Simulation summary

crystal; symmetry; case; functional; remark; result
GeInSbSe; P3m1; -; rev-vdW-DF2; -; heat of formation -0.19 eV atom⁻¹
AlB2-type ZrB₂; P6/mmm; -; HSE06; without LO-TO splitting; highest Γ-point phonon frequency 800 cm^-1
BeMgCd₂Te₄; Cm; -; r2SCAN; -; electron effective mass m* 0.14 m_0
LaIrAl₃; I4mm; on the lattice of LaIrGa3; PBEsol; -; density of states within about 0.2 eV of the Fermi energy 0.636 states/eV per atom